Ti2Ru3BiSb (R3m), 1 + 1 superlattice / PBEsol+DMFT / largest paramagnetic-state d-shell local moment at long times: 0.017 μB / largest unscreened (instantaneous) d-shell local moment: 1.563 μB
K2ScInO4 (P-6m2), 2 + 2 superlattice / SevenNet-0 (machine-learned potential) / formation energy from the elements: -2.20 eV atom⁻¹
Hf2CrCd (P4/mmm) / LDA / electronic density of states near the Fermi level (within about 0.4 eV): 1.020 states/eV per atom
ordered Mg0.5Cd0.5S (I-42d) / SOGGA / volume: 23.4 Å³/atom
Rh2BiSbS2 (P21), 4 + 4 superlattice / HSE06 / mass density: 8.888 g/cc / average nearest-neighbor distance: 2.467 Å / cell length a: 6.076 Å / unit-cell edge length b: 6.077 Å / c-axis length: 12.16 Å / lattice parameter β (conventional cell): 90.00 degrees
ZrTa2N (P4/nmm) / PBEsol / reflectivity at 589 nm: 56.32 % / refractive index at 589 nm: 2.565 / refractive index at 193 nm: 1.885 / imaginary part of the refractive index at 193 nm: 2.588
ordered Hf0.5Zr0.5I2Cl (C2), 1 + 1 superlattice / r2SCAN+D3(BJ) / volume: 35.5 Å³/atom
Ti6AgAu (F4132), 2 + 2 superlattice / rSCAN / electronic density of states near the Fermi level (within about 0.4 eV): 1.085 states/eV per atom
CoPdNi6Ge4 (P4mm), 1 + 1 superlattice / PBEsol / formation energy from the elements: -0.34 eV atom⁻¹
CsKAgF5 (Pmmm), 1 + 1 superlattice / optPBE-vdW / electronic density of states near the Fermi level (within about 0.4 eV): 0.431 states/eV per atom
ZrSeHI, sheet, two layers, parallel, Se over Zr / r2SCAN+D3(BJ) (remark: doubtful) / E_vac − E_VBM: 3.18 eV
Zr6Si2BC (C2/m), 1 + 1 superlattice / PET-OMat-S (machine-learned potential) / bulk modulus B_0: 137 GPa
PbZnSe2, isolated sheet, two layers, turned 180°, Se over a hollow / rev-vdW-DF2 / electronic density of states near the Fermi level (within about 0.2 eV): 0.411 states/eV per atom / bilayer binding energy: 0.519 J/m^2
TaTiW2 (P4/mmm), 1 + 1 superlattice / HSE06 / electronic density of states near the Fermi level (within about 0.4 eV): 0.963 states/eV per atom
ordered MgSi0.5Ge0.5O3 (Amm2), 2 + 2 superlattice / r²SCAN / conduction-band effective mass: 0.42 m_e
TaSi2 (I4/mmm) / RPA@r2SCAN / formation energy from the elements: -0.35 eV atom⁻¹; vs experiment: TaSi2 (P6222): formation enthalpy -115.9 kJ/mol, or -0.4004 eV/atom (298 K)
NbVC2 (Pmmn), 4 + 4 superlattice / PBEsol / volume: 9.9 Å³/atom
W / HSE06 / ν_VRH: 0.280 / longitudinal sound speed in the polycrystalline material: 5.389 km s⁻¹ / transverse acoustic velocity v_T in polycrystalline form: 2.981 km s⁻¹ / elastic Debye temperature θ_D: 393.9 K; vs experiment: Poisson's ratio 0.27 (polycrystal, 298 K, typical value, isotropic), longitudinal speed of sound 5220 m/s (298 K, annealed), transverse speed of sound 2870 m/s (bcc), Debye temperature 310 K (bcc, 298 K)
Gd2B3C2 (Cmmm) / PBEsol+SOC / calculated bandgap energy: 0.00 eV
DyAsO4 (I41/amd) / PBEsol / formation energy from the elements: -2.36 eV atom⁻¹
ordered LaZn0.5Cd0.5Si (Pc), 2 + 2 superlattice / r²SCAN / formation energy from the elements: -0.64 eV atom⁻¹
Ca2MgBeSb2H2 (P3m1), 2 + 2 superlattice / PET-MAD-S 1.6 (machine-learned potential) / volume: 19.8 Å³/atom
AgLaPdPtAl2 (P2/m), 1 + 1 superlattice / HSE06 / electronic density of states near the Fermi level (within about 0.4 eV): 0.437 states/eV per atom
Fe2RuRhPt2 (P4mm), 2 + 2 superlattice / PET-OMat-S (machine-learned potential) / formation energy from the elements: -0.06 eV atom⁻¹